Simulation summary

3C-silicon carbide [F4̄3m], vacancy–vacancy complex (V_C–V_C), 3C polytype, charge +1, spin 1/2, about Cs symmetry, nucleus: Si with 4 C at 1.88 to 1.92 Å, 3.1 Å from the atom with the most spin, mean of 2 alike | r²SCAN on HSE06 geometries (remark: the isotropic part lacks core polarization) | isotropic HFCC of ²⁹Si -8.63 MHz | anisotropic HF interaction constant b for ²⁹Si (defined by A∥ = a + 2b) -0.84 MHz
silicon-I, Au–B complex (Au_Si–B_Si), charge +1, spin 1/2, about C3v symmetry, nucleus: Si with 4 Si at 2.35 to 2.39 Å, 3.61 Å from the atom with the most spin, mean of 3 alike | HSE06 hybrid DFT (remark: sensitive to the k-mesh; the isotropic part lacks core polarization) | isotropic HFCC of ²⁹Si -30.7 MHz | anisotropic HF interaction constant b for ²⁹Si (defined by A∥ = a + 2b) -6.62 MHz
α-quartz SiO2 [P3221], Zr on Si's site, charge -1, spin 1/2, about C2 symmetry, nucleus: Si with 4 O at 1.60 to 1.62 Å, 4.96 Å from the atom with the most spin, mean of 2 alike | HSE06 hybrid DFT (remark: a lower, rearranged state exists; the isotropic part lacks core polarization) | isotropic HFCC of ²⁹Si -4.99 MHz | anisotropic HF interaction constant b for ²⁹Si (defined by A∥ = a + 2b) -0.22 MHz
beta-Si3N4 [P63/m], Zr on Si's site, charge -1, spin 1/2, about Cs symmetry, nucleus: Si with 4 N at 1.67 to 1.76 Å, 2.93 Å from the atom with the most spin, mean of 2 alike | DD-PBE0 on HSE06 geometries (remark: the isotropic part lacks core polarization) | isotropic HFCC of ²⁹Si -1.24 MHz | anisotropic HF interaction constant b for ²⁹Si (defined by A∥ = a + 2b) -3.98 MHz